Calculated properties

| compound | symmetry | system | theory | result |
|---|---|---|---|---|
| AgCuAl2Se4 | Amm2 | - | HSE | E<sub>f</sub> -0.8 eV per atom |
| (11-20)-oriented AlBN<sub>2</sub> surface | #160 | 4.3 Å slab | GW (G0W0@r2SCAN) | calculated minimum direct band gap 3.382 eV |
| CdGeO<sub>3</sub> | #167 | - | SCAN | harmonic mean of the directional hole effective masses 1.928 m_e |
| alpha-B | #166 | Co<sub>B</sub> (7-fold site), 1-in-48 replacement | r²SCAN | ΔE<sub>sub</sub> 1.3 eV |
| Fe-Pt-Ni compound Fe<sub>3</sub>Pt<sub>2</sub>Ni | #123 | - | GGA-PBEsol | net spin moment 1.6 μB per atom |
| Mg-Au-Cu-Al compound MgAu<sub>4</sub>CuAl<sub>2</sub> | #166 | (10-10) slab, 3.9 Å slab | HSE12 | density of states N(E) averaged over approximately E<sub>F</sub> ± 0.2 eV 0.241 states/eV per atom |
| Co-In-Al compound Co<sub>5</sub>InAl<sub>4</sub> | #123 | (101) slab, 5.6 Å slab | GGA-PBEsol | work function 4.1 eV |
| tin silicide (SnSi<sub>4</sub>) | #44 | Sb<sub>Sn</sub>, 1-in-10 replacement | PET-MAD-S 1.6 (machine-learned potential) | ΔE<sub>sub</sub> 0.2 eV |